Relaxed structures from a DFT study of these cases:
- an O vacancy with added Cl near the interface of orthorhombic Hf0.5Zr0.5O2(100) on amorphous Al2O3
- an O vacancy near the interface of orthorhombic Hf0.5Zr0.5O2(100) on amorphous Al2O3

They can include metastable forms and reference structures, such as a clean host or a free molecule. Learned potentials proposed many of the starting structures, and made any amorphous part.

A periodic cell (Al54ClHf25O180Zr25, net moment 1 μB), relaxed in r2SCAN:
285
Lattice="11.3069 0 0 0.0483 11.343 0 0 0 24.4208" pbc="T T T"
O 7.112 3.961 0.033
O 6.197 1.595 0.073
O 8.619 6.12 0.149
O 3.623 8.183 0.108
O 7.524 8.694 0.11
O 4.49 10.777 0.088
O 1.385 3.406 0.154
O 4.693 4.481 0.208
O 10.084 10.078 0.38
O 8.986 2.176 0.493
O 11.126 6.449 0.505
O 1.812 10.985 0.524
Zr 6.426 11.1 0.931
Zr 4.141 6.387 1.046
Zr 1.912 1.648 1.131
Zr 8.866 4.253 1.141
Zr 11.102 8.316 1.23
Hf 5.542 3.043 1.445
Hf 1.075 5.067 1.408
Hf 9.878 0.616 1.54
Hf 7.547 7.214 1.498
Hf 3.255 9.734 1.454
O 3.789 1.821 1.791
O 8.171 10.947 1.957
O 10.653 4.038 2.061
O 1.554 8.597 2.057
O 5.93 6.158 2.214
O 9.439 7.92 2.41
O 0.417 1.135 2.49
O 7.311 3.41 2.546
O 2.795 5.637 2.517
O 5.093 10.213 2.465
O 6.069 1.215 2.682
O 3.87 7.997 2.723
O 1.633 3.393 2.771
O 8.37 5.671 2.788
O 10.579 10.269 2.851
O 0.371 6.414 3.083
O 7.093 8.537 3.1
O 2.649 10.938 3.117
O 9.396 1.761 3.207
O 4.876 3.934 3.205
Zr 4.356 0.643 3.712
Zr 8.803 9.662 3.7
Zr 11.148 2.893 3.776
Zr 2.116 7.434 3.779
Zr 6.588 5.131 3.859
Hf 7.559 1.846 4.058
Hf 3.072 4.084 4.1
Hf 9.88 6.376 4.065
Hf 5.326 8.662 4.082
Hf 0.807 10.901 4.089
O 3.174 2.02 4.616
O 10.003 4.344 4.65
O 0.941 8.864 4.633
O 7.711 11.119 4.611
O 5.439 6.62 4.682
O 0.147 1.28 5.126
O 2.41 5.824 5.111
O 9.213 8.101 5.083
O 4.687 10.397 5.123
O 6.939 3.531 5.171
O 5.799 1.309 5.347
O 1.311 3.551 5.397
O 8.091 5.839 5.381
O 3.552 8.134 5.373
O 10.365 10.376 5.419
O 8.843 2.025 5.813
O 4.348 4.295 5.827
O 11.13 6.572 5.797
O 6.621 8.854 5.799
O 2.084 11.08 5.833
Zr 1.963 1.786 6.409
Zr 8.744 4.086 6.403
Zr 4.222 6.372 6.395
Zr 11.009 8.637 6.391
Zr 6.509 10.913 6.384
Hf 9.987 0.621 6.711
Hf 5.486 2.869 6.729
Hf 0.968 5.148 6.704
Hf 7.759 7.434 6.709
Hf 3.259 9.703 6.743
O 6.077 6.269 7.241
O 3.795 1.711 7.296
O 10.581 4 7.292
O 1.542 8.572 7.276
O 8.329 10.811 7.281
O 0.457 1.114 7.736
O 7.247 3.423 7.744
O 2.728 5.667 7.689
O 9.523 7.95 7.752
O 5.058 10.191 7.807
O 6.18 1.148 8.001
O 1.615 3.391 8.039
O 8.446 5.673 7.998
O 3.912 7.954 8
O 10.651 10.207 8.025
O 0.374 6.284 8.438
O 9.395 1.802 8.456
O 4.894 3.986 8.482
O 7.154 8.521 8.464
O 2.681 10.783 8.505
Zr 11.105 2.88 9.035
Zr 6.603 5.177 8.999
Zr 2.129 7.371 8.991
Zr 4.432 0.543 9.071
Zr 8.84 9.734 9.069
Hf 9.888 6.41 9.324
Hf 0.828 10.809 9.291
Hf 7.594 1.889 9.379
Hf 3.103 3.959 9.365
Hf 5.362 8.596 9.418
O 5.364 6.548 9.849
O 3.172 1.935 9.936
O 0.906 8.777 9.883
O 10.089 4.406 10.015
O 7.8 11.231 9.951
O 2.441 5.695 10.219
O 0.139 1.193 10.296
O 7.041 3.63 10.325
O 9.282 8.124 10.409
O 8.049 5.93 10.559
O 4.614 10.303 10.582
O 5.731 1.408 10.701
O 1.287 3.454 10.703
O 3.463 8.036 10.664
O 10.351 10.42 10.655
O 6.79 8.917 11.02
O 8.896 2.111 11.134
O 4.35 4.213 11.235
O 11.107 6.628 11.163
O 1.983 10.868 11.232
Zr 1.869 1.531 11.515
Zr 4.05 6.249 11.623
Zr 11.064 8.729 11.619
Zr 8.598 4.194 11.664
Zr 6.5 10.877 11.651
Hf 0.744 5.027 11.842
Hf 7.873 7.423 11.913
Hf 9.999 0.707 12.035
Hf 3.352 9.53 12.127
Hf 5.308 2.7 12.256
O 5.873 6.919 12.371
O 8.492 10.778 12.642
O 10.42 4.155 12.687
O 2.26 5.901 12.712
O 3.399 1.93 12.761
O 1.409 8.571 12.849
O 0.354 1.647 12.907
O 7.079 3.412 12.97
O 8.274 5.773 13.133
O 9.694 8.113 13.137
O 6.089 0.907 13.228
O 5.125 9.692 13.278
O 10.944 10.393 13.317
O 3.677 7.635 13.382
O 9.398 2.003 13.891
O 1.342 3.836 13.936
Al 5.354 7.701 13.931
O 2.826 10.475 13.906
Al 10.942 2.977 13.955
Al 9.3 9.935 14.032
O 4.38 3.762 14.127
Al 2.026 7.125 14.069
Al 2.86 2.861 14.177
Cl 7.425 8.404 14.272
Al 1.181 9.912 14.261
Al 7.895 2.746 14.367
O 0.297 6.376 14.52
Al 6.533 0.314 14.822
Al 7.646 5.732 14.79
O 5.864 6.029 14.779
Al 10.158 7.356 14.767
Al 4.203 9.974 14.995
Al 4.432 5.101 15.223
O 8.127 10.777 15.246
O 1.656 8.421 15.325
O 8.069 4.144 15.44
Al 0.957 4.941 15.425
O 2.738 5.778 15.356
O 6.953 1.85 15.502
O 10.183 9.033 15.476
O 2.401 2.048 15.559
O 10.789 3.867 15.604
O 5.025 8.391 15.558
O 0.783 10.976 15.698
O 8.943 6.554 15.777
O 5.229 11.203 15.814
Al 1.726 0.868 16.544
O 3.22 10.049 16.529
Al 9.361 4.006 16.67
Al 11.097 9.951 16.702
O 4.433 4.85 16.974
Al 6.053 8.13 17.007
Al 2.299 8.659 16.968
Al 8.285 10.32 16.957
Al 7.337 1.981 17.192
O 1.17 5.213 17.246
O 9.093 2.325 17.261
O 7.818 8.653 17.281
O 6.641 6.451 17.401
Al 2.923 5.652 17.504
O 9.875 10.876 17.543
Al 4.396 11.021 17.501
Al 8.554 6.895 17.686
O 7.346 0.288 17.76
O 0.521 1.389 17.763
O 3.13 7.373 17.79
O 2.86 0.689 17.9
O 6.467 3.214 17.931
Al 5.941 4.848 17.913
O 0.818 9.166 17.884
O 5.314 9.412 17.937
O 8.979 5.085 18.013
Al 10.157 1.227 18.181
O 10.344 7.17 18.258
Al 0.213 5.852 18.604
O 5.109 0.308 19.005
Al 1.682 1.099 19.2
O 3.127 5.345 19.318
Al 0.079 8.329 19.339
Al 6.926 0.096 19.478
O 1.228 6.974 19.509
Al 5 9.221 19.629
O 5.875 4.954 19.673
O 7.984 6.838 19.703
O 10.186 2.091 19.762
O 1.675 2.849 19.765
O 10.846 4.725 19.778
Al 3.07 7.235 19.783
O 5 7.481 19.872
O 3.228 9.201 19.857
Al 9.04 5.134 19.961
O 0.555 11.2 20.008
O 8.744 0.149 20.099
O 9.853 8.91 20.142
O 4.456 2.84 20.316
O 8.129 3.693 20.322
Al 3.057 3.881 20.257
Al 6.319 6.471 20.345
Al 4.478 1.087 20.444
O 6.803 1.631 20.367
Al 0.071 3.188 20.411
O 6.426 10.003 20.352
O 2.796 0.549 20.532
Al 6.28 3.382 20.453
Al 8.593 1.959 20.646
Al 10.258 10.605 20.668
Al 2.067 10.249 20.761
O 0.848 8.932 20.985
Al 8.915 7.713 21.14
O 9.314 6.003 21.557
O 3.051 7.167 21.808
O 2.517 4.293 21.944
O 5.028 0.299 21.968
O 7.753 8.722 22.042
O 0.204 2.749 22.119
O 6.438 6.264 22.077
Al 6.346 10.296 22.103
O 6.218 3.53 22.267
O 8.732 2.063 22.411
O 0.467 6.351 22.436
Al 0.28 8.111 22.419
O 2.792 10.101 22.428
O 10.315 10.568 22.419
Al 2.128 5.901 22.643
O 5.306 8.898 22.552
Al 3.603 8.556 22.802
Al 1.785 2.974 22.909
O 9.873 7.989 22.901
Al 3.658 0.148 23.098
Al 6.599 7.786 23.114
Al 10.057 6.002 23.288
O 2.734 1.601 23.384
Al 7.27 2.498 23.37
Al 10.18 2.466 23.425
Al 6.05 4.986 23.396
Al 8.859 9.59 23.411
O 7.449 10.88 23.386
O 10.033 4.225 23.765
O 0.825 8.933 23.839
Al 0.261 10.678 23.825
O 11.15 1.098 24.232
O 5.917 6.688 24.326
O 2.414 5.84 24.372

A periodic cell (Al54ClHf25O180Zr25, net moment 1 μB), relaxed in r2SCAN:
285
Lattice="11.3069 0 0 0.0483 11.343 0 0 0 24.4208" pbc="T T T"
O 7.113 3.962 0.036
O 6.199 1.597 0.077
O 3.622 8.187 0.112
O 7.527 8.695 0.111
O 4.49 10.777 0.09
O 1.387 3.408 0.159
O 4.694 4.484 0.211
O 8.62 6.123 0.155
O 10.084 10.08 0.383
O 8.986 2.181 0.498
O 11.127 6.452 0.509
O 1.812 10.988 0.527
Zr 6.424 11.104 0.937
Zr 4.142 6.391 1.049
Zr 1.911 1.651 1.137
Zr 8.865 4.258 1.147
Zr 11.101 8.318 1.235
Hf 5.543 3.047 1.45
Hf 1.076 5.072 1.412
Hf 9.876 0.62 1.546
Hf 7.548 7.22 1.504
Hf 3.254 9.739 1.459
O 3.789 1.825 1.793
O 8.17 10.952 1.959
O 10.653 4.045 2.064
O 1.552 8.604 2.061
O 5.929 6.169 2.218
O 9.439 7.928 2.418
O 0.415 1.144 2.498
O 2.793 5.647 2.521
O 5.091 10.222 2.468
O 7.31 3.418 2.552
O 6.067 1.223 2.689
O 3.868 8.007 2.729
O 1.633 3.401 2.771
O 8.368 5.679 2.794
O 10.576 10.28 2.859
O 0.369 6.422 3.089
O 7.092 8.546 3.104
O 2.645 10.947 3.122
O 9.394 1.767 3.213
O 4.874 3.943 3.205
Zr 4.35 0.655 3.717
Zr 8.802 9.671 3.708
Zr 11.145 2.904 3.779
Zr 2.111 7.448 3.786
Zr 6.586 5.142 3.862
Hf 7.558 1.853 4.066
Hf 3.069 4.099 4.101
Hf 9.878 6.388 4.075
Hf 5.324 8.673 4.085
Hf 0.802 10.914 4.099
O 3.168 2.034 4.616
O 0.937 8.878 4.639
O 7.706 11.126 4.615
O 9.995 4.353 4.653
O 5.437 6.63 4.686
O 0.142 1.295 5.141
O 2.408 5.839 5.118
O 9.21 8.115 5.094
O 4.683 10.409 5.124
O 6.934 3.543 5.177
O 5.799 1.32 5.358
O 1.301 3.57 5.389
O 8.087 5.851 5.387
O 3.553 8.146 5.378
O 10.358 10.393 5.429
O 8.834 2.032 5.822
O 4.345 4.309 5.823
O 11.124 6.588 5.805
O 6.619 8.866 5.807
O 2.074 11.094 5.845
Zr 1.946 1.808 6.407
Zr 8.736 4.093 6.409
Zr 4.224 6.388 6.4
Zr 11.007 8.662 6.407
Zr 6.505 10.921 6.387
Hf 9.982 0.63 6.736
Hf 5.487 2.89 6.728
Hf 0.966 5.167 6.704
Hf 7.763 7.447 6.717
Hf 3.258 9.718 6.748
O 6.077 6.291 7.248
O 3.786 1.723 7.28
O 10.576 4.011 7.29
O 1.545 8.574 7.272
O 8.316 10.824 7.301
O 2.728 5.685 7.697
O 0.449 1.151 7.765
O 7.243 3.434 7.757
O 9.528 7.968 7.765
O 5.062 10.209 7.802
O 6.143 1.17 8.027
O 1.624 3.411 8.015
O 8.441 5.689 8
O 3.913 7.972 8.006
O 10.659 10.244 8.038
O 0.37 6.285 8.45
O 9.366 1.801 8.471
O 4.892 4.03 8.457
O 7.165 8.523 8.484
O 2.697 10.798 8.514
Zr 4.388 0.594 9.047
Zr 11.1 2.892 9.023
Zr 6.603 5.187 9.004
Zr 2.118 7.41 8.996
Zr 8.867 9.737 9.076
Hf 3.098 4.032 9.33
Hf 9.885 6.393 9.338
Hf 7.575 1.881 9.412
Hf 5.372 8.614 9.411
Hf 0.837 10.884 9.371
O 3.293 2.046 9.922
O 5.365 6.571 9.854
O 0.907 8.79 9.896
O 10.029 4.38 10
O 7.723 11.182 9.963
O 2.434 5.745 10.229
O 6.974 3.624 10.346
O 11.254 1.238 10.377
O 9.277 8.109 10.417
O 4.715 10.354 10.527
O 1.274 3.489 10.643
O 8.032 5.917 10.571
O 5.76 1.347 10.729
O 3.488 8.093 10.669
O 10.326 10.401 10.669
O 6.754 8.893 11.073
O 8.779 2.079 11.187
O 4.341 4.263 11.23
O 11.101 6.606 11.183
O 1.964 10.833 11.274
Zr 1.83 1.556 11.401
Zr 4.051 6.291 11.612
Zr 11.069 8.721 11.624
Zr 8.575 4.177 11.68
Zr 6.53 10.892 11.732
Hf 0.767 5.024 11.868
Hf 7.872 7.416 11.92
Hf 10.004 0.724 12.062
Hf 3.362 9.584 12.125
Hf 5.288 2.743 12.203
O 5.874 6.844 12.412
O 8.466 10.726 12.643
O 3.434 1.88 12.682
O 10.42 4.133 12.662
O 2.291 5.925 12.721
O 0.35 1.627 12.925
O 1.407 8.555 12.866
O 7.033 3.473 12.995
O 8.297 5.772 13.146
O 9.679 8.108 13.147
O 6.24 0.959 13.245
O 5.133 9.901 13.211
O 10.932 10.379 13.32
O 3.712 7.694 13.397
O 9.373 2.003 13.876
Al 10.94 2.96 13.94
O 1.349 3.838 13.886
O 2.82 10.44 13.929
Al 5.359 7.514 14.01
Al 9.302 9.903 14.034
Al 2.833 2.781 14.092
O 4.362 3.687 14.108
Al 2.04 7.137 14.071
Cl 7.373 8.405 14.245
Al 7.847 2.711 14.348
Al 1.173 9.894 14.266
O 0.304 6.355 14.508
Al 7.665 5.676 14.794
O 5.86 5.927 14.824
Al 10.158 7.33 14.762
Al 6.55 0.31 14.851
Al 4.221 9.964 14.98
Al 4.413 4.986 15.241
O 1.649 8.399 15.342
O 8.139 10.757 15.252
O 8.094 4.1 15.439
Al 0.978 4.918 15.408
O 2.758 5.749 15.353
O 6.947 1.845 15.543
O 2.358 2.036 15.512
O 5.047 8.373 15.546
O 10.185 9.005 15.48
O 10.813 3.84 15.593
O 0.782 10.954 15.704
O 8.929 6.545 15.77
O 5.234 11.192 15.814
Al 1.711 0.868 16.53
O 3.242 10.02 16.526
Al 9.386 3.967 16.668
Al 11.103 9.922 16.706
O 4.423 4.79 16.995
Al 6.062 8.118 17.018
Al 2.309 8.645 16.975
Al 8.296 10.3 16.964
Al 7.353 1.972 17.22
O 1.176 5.202 17.238
O 9.109 2.3 17.284
O 7.824 8.633 17.282
O 6.635 6.433 17.408
Al 2.927 5.634 17.509
Al 4.398 11.011 17.495
O 9.886 10.847 17.553
Al 8.562 6.875 17.68
O 7.354 0.269 17.764
O 0.52 1.381 17.765
O 3.147 7.355 17.788
O 2.863 0.689 17.875
Al 5.939 4.831 17.926
O 0.831 9.153 17.892
O 5.325 9.403 17.938
O 6.484 3.203 17.967
O 9.001 5.067 18.001
Al 10.162 1.195 18.21
O 10.349 7.163 18.252
Al 0.216 5.842 18.595
O 5.112 0.301 19.001
Al 1.69 1.094 19.188
O 3.132 5.337 19.325
Al 0.084 8.317 19.341
Al 6.932 0.086 19.479
O 1.234 6.963 19.504
Al 5.006 9.215 19.63
O 5.872 4.947 19.685
O 7.993 6.82 19.701
O 10.2 2.085 19.778
O 1.685 2.841 19.767
O 10.856 4.721 19.78
Al 3.077 7.225 19.784
O 5.009 7.476 19.875
O 3.232 9.191 19.853
Al 9.05 5.126 19.962
O 0.559 11.193 20.001
O 8.763 0.146 20.084
O 9.858 8.899 20.144
O 4.463 2.83 20.318
O 8.137 3.686 20.323
Al 3.065 3.873 20.262
Al 6.327 6.464 20.348
Al 4.482 1.077 20.441
O 6.814 1.618 20.374
Al 0.083 3.186 20.416
O 6.429 10 20.357
O 2.801 0.537 20.516
Al 6.289 3.371 20.451
Al 8.604 1.955 20.652
Al 10.267 10.593 20.669
Al 2.071 10.241 20.756
O 0.851 8.926 20.986
Al 8.919 7.705 21.143
O 9.321 5.997 21.561
O 3.056 7.165 21.811
O 2.524 4.292 21.947
O 5.026 0.296 21.968
O 7.757 8.717 22.042
O 0.21 2.754 22.126
O 6.446 6.262 22.081
Al 6.344 10.296 22.108
O 6.225 3.527 22.268
O 8.737 2.06 22.416
O 0.472 6.35 22.44
Al 0.283 8.11 22.424
O 2.794 10.1 22.425
O 10.318 10.565 22.42
Al 2.132 5.899 22.645
O 5.308 8.896 22.556
Al 3.605 8.555 22.805
Al 1.79 2.977 22.915
O 9.876 7.987 22.904
Al 3.657 0.146 23.1
Al 6.603 7.785 23.116
Al 10.06 6.002 23.293
O 2.735 1.6 23.385
Al 7.275 2.498 23.375
Al 10.183 2.469 23.43
Al 6.052 4.984 23.397
Al 8.86 9.589 23.413
O 7.45 10.879 23.387
O 10.034 4.228 23.771
O 0.826 8.935 23.843
Al 0.261 10.679 23.829
O 11.15 1.1 24.238
O 5.917 6.689 24.328
O 2.416 5.841 24.375

A periodic cell (Al54ClHf25O180Zr25, charge +1), relaxed in r2SCAN:
285
Lattice="11.3069 0 0 0.0483 11.343 0 0 0 24.4208" pbc="T T T"
O 7.101 3.963 0.049
O 6.193 1.594 0.086
O 3.614 8.189 0.112
O 7.506 8.71 0.121
O 4.481 10.781 0.094
O 1.382 3.411 0.169
O 4.684 4.485 0.218
O 8.608 6.13 0.156
O 10.071 10.091 0.383
O 8.972 2.182 0.495
O 11.117 6.456 0.517
O 1.8 10.99 0.534
Zr 6.417 11.094 0.931
Zr 4.131 6.39 1.049
Zr 1.9 1.65 1.139
Zr 8.856 4.262 1.143
Zr 11.088 8.328 1.228
Hf 1.064 5.072 1.413
Hf 9.863 0.624 1.544
Hf 5.532 3.043 1.452
Hf 7.533 7.221 1.501
Hf 3.24 9.737 1.456
O 3.778 1.821 1.806
O 8.16 10.951 1.969
O 10.639 4.042 2.072
O 1.538 8.599 2.065
O 5.915 6.171 2.227
O 9.428 7.926 2.417
O 0.4 1.141 2.5
O 2.783 5.641 2.526
O 5.077 10.215 2.471
O 7.297 3.414 2.561
O 6.057 1.216 2.696
O 3.853 8 2.73
O 1.619 3.396 2.781
O 8.356 5.676 2.793
O 10.567 10.272 2.856
O 0.359 6.408 3.101
O 7.081 8.542 3.111
O 2.632 10.941 3.125
O 9.379 1.762 3.219
O 4.863 3.937 3.216
Zr 4.337 0.648 3.711
Zr 8.79 9.667 3.699
Zr 11.13 2.898 3.777
Zr 2.099 7.436 3.781
Zr 6.575 5.133 3.858
Hf 7.542 1.848 4.065
Hf 3.057 4.089 4.102
Hf 9.864 6.379 4.066
Hf 5.31 8.663 4.079
Hf 0.79 10.904 4.091
O 3.155 2.024 4.627
O 0.924 8.866 4.645
O 7.696 11.119 4.627
O 9.98 4.345 4.663
O 5.425 6.62 4.697
O 0.128 1.282 5.136
O 2.395 5.827 5.127
O 9.195 8.102 5.091
O 4.67 10.397 5.125
O 6.92 3.536 5.189
O 5.781 1.311 5.366
O 1.287 3.557 5.402
O 8.071 5.842 5.387
O 3.534 8.135 5.38
O 10.342 10.379 5.43
O 8.822 2.028 5.833
O 4.327 4.295 5.841
O 11.109 6.573 5.812
O 6.601 8.855 5.815
O 2.066 11.084 5.842
Zr 1.933 1.792 6.399
Zr 8.725 4.09 6.405
Zr 4.209 6.373 6.396
Zr 10.989 8.637 6.391
Zr 6.489 10.909 6.379
Hf 9.963 0.621 6.716
Hf 5.474 2.879 6.732
Hf 0.951 5.152 6.707
Hf 7.744 7.43 6.708
Hf 3.246 9.705 6.734
O 3.769 1.715 7.297
O 10.561 3.998 7.305
O 6.06 6.266 7.26
O 1.524 8.584 7.29
O 8.298 10.821 7.31
O 0.434 1.114 7.748
O 2.715 5.662 7.709
O 7.235 3.416 7.774
O 9.502 7.954 7.763
O 5.034 10.204 7.807
O 6.13 1.158 8.036
O 1.592 3.393 8.043
O 8.428 5.673 8.005
O 3.897 7.958 8.005
O 10.627 10.205 8.035
O 9.372 1.778 8.488
O 4.877 3.986 8.493
O 0.361 6.291 8.45
O 7.145 8.518 8.482
O 2.67 10.801 8.511
Zr 4.375 0.582 9.044
Zr 11.08 2.885 9.037
Zr 6.59 5.17 9.009
Zr 2.111 7.392 8.994
Zr 8.817 9.73 9.072
Hf 3.072 4.008 9.346
Hf 9.872 6.402 9.327
Hf 0.802 10.824 9.289
Hf 7.566 1.881 9.401
Hf 5.354 8.599 9.407
O 3.162 1.968 9.919
O 5.355 6.555 9.858
O 0.906 8.8 9.904
O 10.049 4.392 10.014
O 7.705 11.196 9.974
O 2.426 5.73 10.233
O 0.137 1.202 10.314
O 6.983 3.609 10.373
O 9.272 8.119 10.414
O 4.72 10.339 10.516
O 8.031 5.915 10.567
O 5.713 1.359 10.734
O 1.279 3.481 10.709
O 3.482 8.082 10.667
O 10.328 10.429 10.656
O 6.762 8.899 11.065
O 8.861 2.086 11.151
O 4.329 4.23 11.242
O 11.092 6.622 11.182
O 2.035 10.912 11.202
Zr 1.868 1.565 11.514
Zr 4.048 6.277 11.614
Zr 11.05 8.728 11.627
Zr 8.595 4.193 11.678
Zr 6.508 10.889 11.728
Hf 0.756 5.042 11.88
Hf 7.866 7.417 11.918
Hf 10.003 0.713 12.055
Hf 3.359 9.577 12.117
Hf 5.327 2.753 12.236
O 5.87 6.846 12.406
O 8.477 10.763 12.64
O 3.421 1.921 12.743
O 10.418 4.138 12.687
O 2.287 5.937 12.719
O 1.41 8.586 12.842
O 0.374 1.641 12.916
O 7.081 3.446 13
O 8.291 5.776 13.144
O 9.678 8.12 13.145
O 6.206 0.948 13.242
O 5.116 9.892 13.186
O 10.935 10.396 13.31
O 3.71 7.699 13.39
O 9.409 1.982 13.883
O 1.357 3.849 13.896
O 2.814 10.464 13.908
Al 10.954 2.971 13.962
Al 5.361 7.532 14.005
Al 9.3 9.925 14.04
O 4.398 3.716 14.136
Al 2.046 7.143 14.074
Al 2.86 2.842 14.163
Cl 7.368 8.436 14.219
Al 1.173 9.906 14.271
Al 7.902 2.723 14.371
O 0.304 6.367 14.503
Al 7.679 5.689 14.805
O 5.877 5.953 14.828
Al 10.162 7.35 14.767
Al 6.547 0.329 14.857
Al 4.209 9.979 14.979
O 8.133 10.77 15.249
Al 4.427 5.029 15.261
O 2.76 5.766 15.339
O 1.655 8.414 15.33
O 8.13 4.115 15.444
Al 0.979 4.94 15.422
O 6.962 1.862 15.533
O 2.344 2.072 15.55
O 5.047 8.393 15.537
O 10.196 9.028 15.466
O 10.825 3.845 15.609
O 0.778 10.976 15.698
O 8.927 6.576 15.767
O 5.22 11.214 15.804
O 3.233 10.036 16.518
Al 1.69 0.888 16.551
Al 9.401 3.963 16.698
Al 11.098 9.947 16.707
O 4.416 4.818 17.008
Al 6.052 8.13 17.021
Al 2.305 8.659 16.975
Al 8.284 10.312 16.964
Al 7.351 1.986 17.22
O 1.178 5.229 17.242
O 9.106 2.3 17.308
O 7.814 8.645 17.275
O 6.633 6.446 17.411
Al 2.924 5.652 17.541
O 9.871 10.85 17.548
Al 4.386 11.026 17.498
O 7.33 0.279 17.749
Al 8.558 6.893 17.686
O 0.494 1.378 17.785
O 3.149 7.374 17.788
O 2.848 0.695 17.885
O 6.478 3.222 17.945
Al 5.935 4.848 17.937
O 0.829 9.173 17.886
O 5.314 9.419 17.935
O 9.011 5.085 18.005
O 10.345 7.19 18.248
Al 10.137 1.181 18.264
Al 0.209 5.868 18.598
O 5.101 0.311 19.007
Al 1.676 1.111 19.201
O 3.13 5.358 19.343
Al 0.078 8.341 19.34
Al 6.926 0.108 19.47
O 1.232 6.99 19.499
Al 5.008 9.235 19.632
O 5.866 4.956 19.693
O 7.989 6.832 19.704
O 10.207 2.129 19.799
O 1.687 2.863 19.768
O 10.858 4.753 19.791
Al 3.074 7.249 19.798
O 5.009 7.495 19.878
O 3.232 9.21 19.861
O 8.792 0.186 20.022
Al 9.049 5.144 19.97
O 0.548 11.206 20.007
O 9.848 8.914 20.148
O 4.463 2.841 20.326
O 8.127 3.71 20.326
Al 3.068 3.888 20.272
Al 4.469 1.089 20.446
O 6.822 1.632 20.37
Al 0.092 3.221 20.429
Al 6.321 6.475 20.354
O 6.441 10.017 20.353
O 2.788 0.556 20.528
Al 6.284 3.383 20.468
Al 8.608 1.986 20.65
Al 10.263 10.605 20.672
Al 2.065 10.256 20.762
O 0.842 8.942 20.989
Al 8.912 7.718 21.147
O 9.311 6.011 21.57
O 3.046 7.179 21.813
O 5.021 0.303 21.967
O 2.527 4.303 21.957
O 7.747 8.724 22.049
O 0.216 2.773 22.136
O 6.433 6.267 22.088
Al 6.339 10.304 22.105
O 6.226 3.527 22.281
O 8.737 2.068 22.415
O 0.464 6.36 22.444
Al 0.275 8.119 22.423
O 2.784 10.112 22.432
O 10.299 10.579 22.421
Al 2.125 5.911 22.649
O 5.3 8.907 22.554
Al 3.597 8.568 22.806
Al 1.795 2.988 22.926
O 9.869 7.999 22.914
Al 3.654 0.156 23.102
Al 6.589 7.792 23.12
Al 10.052 6.012 23.296
O 2.734 1.608 23.399
Al 7.279 2.495 23.388
Al 10.183 2.478 23.427
Al 6.046 4.986 23.403
Al 8.85 9.597 23.413
O 7.443 10.889 23.386
O 10.027 4.235 23.777
O 0.816 8.945 23.843
Al 0.25 10.689 23.827
O 11.144 1.108 24.241
O 5.91 6.693 24.336
O 2.405 5.846 24.38
